Pb5STe4 [R-3m, No. 166], (11-20) face, 9.0 Å thick film / DFT-LDA (remark: doubtful: it includes the strain energy of another functional's geometry) / surface formation energy: 0.38 J m⁻²
Mg2SiO4 [Fddd, No. 70], (010) face, 4.7 Å thick film / DFT (PBEsol) / surface formation energy: 0.72 J m⁻²
AlCrF6 [R-3, No. 148], (11-20) face, 12.4 Å thick film / r2SCAN+rVV10 (remark: doubtful: it includes the strain energy of another functional's geometry) / surface formation energy: 1.18 J m⁻²
Au2Ag12In5 [C2/m], (110) surface, 13.3 Å film / HSE06 hybrid DFT (remark: doubtful: it includes the strain energy of another functional's geometry) / surface formation energy: 0.75 J m⁻²
PaCs2F7 [C2/c, No. 15], (001) face, 7.0 Å thick film / r2SCAN+SOC (remark: doubtful: it includes the strain energy of another functional's geometry) / surface formation energy: 0.19 J m⁻²
AlNiPtMg [F-43m, No. 216], (110) face, 17.0 Å thick film / HSE03 (remark: doubtful: it includes the strain energy of another functional's geometry) / surface formation energy: 1.29 J m⁻²
AuNiPt4 [P4/mmm, No. 123], (110) face, 7.8 Å thick film / EAM (force field) / surface formation energy: 2.03 J m⁻²
HfNi2As2 [P-3m1], (11-20) surface, 7.9 Å film / DFT (PBEsol) / surface formation energy: 1.43 J m⁻²
Bi5Au3Sb [P31m, No. 157], (10-10) face, 17.6 Å thick film / r2SCAN meta-GGA (remark: doubtful: it includes the strain energy of another functional's geometry) / surface formation energy: 0.42 J m⁻²
MgCoAs [Pnma], (110) surface, 10.1 Å film / DFT (PBEsol) / surface formation energy: 1.51 J m⁻²
chalcopyrite AlLiTe2, (110) face, 11.2 Å thick film / PET-MAD-S 1.6+D3(BJ) (machine-learned potential) / surface formation energy: 0.50 J m⁻²
Sc2Te3 [R-3c, No. 167], (0001) face, 9.9 Å thick film / r2SCAN meta-GGA / surface formation energy: 0.05 J m⁻²